{"formula": "elementary step MoO2I2* → MoOI2* + O* on Al-covered Mo(110) with 14.3 preadsorbed Al atoms per nm²", "case": "lateral cell area: 1.12 nm²", "xc": "optB88-vdW//rev-vdW-DF2", "remark": "the same calculation in rev-vdW-DF2 missed its lab check on clean surfaces' barriers", "E_TS relative to the gas-phase reactant [eV]": -3.76, "E_TS(covered) − E_TS(clean), both relative to the gas phase [eV]": 1.98}
{"formula": "the reaction Ir(hfac)(CO)2* → Ir(CO)2* + hfac* on Ir(111) precovered with 11.2 Al per nm²", "case": "1.61 nm² cell, hfac: hexafluoroacetylacetonate", "xc": "optB88-vdW//rev-vdW-DF2", "remark": "the same calculation in rev-vdW-DF2 missed its lab check on clean surfaces' barriers; the surface itself rearranges; the search may have missed a lower arrangement of the layer; the saddle is mainly another motion than the bond's breaking; further bonds break past the saddle", "E_TS relative to the gas-phase reactant [eV]": -5.80}
{"formula": "elementary step H2O2_ad → 2 OH_ad on Rh(111) with a Cl precoverage of 6.0 × 10¹⁴ atoms/cm²", "case": "lateral cell area: 1.01 nm²", "xc": "RPBE//rev-vdW-DF2", "remark": "the saddle has no imaginary mode on a rigid slab; any barrier to entering the layer is left out; the saddle is mainly another motion than the bond's breaking", "E_TS relative to the gas-phase reactant [eV]": 0.14}
{"formula": "the reaction HCHO* → HCO* + H* on Ru(0001) precovered with 2.9 tmm per nm²", "case": "1.02 nm² cell, tmm: trimethylenemethane", "xc": "RPBE//rev-vdW-DF2", "remark": "any barrier to entering the layer is left out", "E_TS relative to the gas-phase reactant [eV]": 0.41}